* C (R3̄m, rhombohedral), atomically thin sheet, 1-layer: rev-vdW-DF2 cleavage energy 0.32 J/m2
* PdPtTe2 (R3m), As substituting for Te (next to 3 Pt), 7.14% As: rev-vdW-DF2 lattice parameter a 3.986 Å, c 19.82 Å, average nearest-neighbor distance at the 3-coordinate dopant site 2.463 Å, change in average atomic volume -1.213 %
* MnCoCuAl (P4mm, tetragonal): SevenNet-l3i5 (machine-learned potential) (remark: not the ground state) lowest Γ-point phonon frequency excluding acoustic modes (imaginary reported as negative) 164.5 1/cm
* ZrMoSe₂Te₂ (Pm, monoclinic), atomically thin sheet, 2-layer slab: DFT-r2SCAN mean density of states in a window of roughly ±0.2 eV centred on EF 0.528 states/eV per atom